Mg5Ni3Sb (C2, monoclinic) / r²SCAN / Ni d bandwidth W_d (middle 80% of filled states) 2.00 eV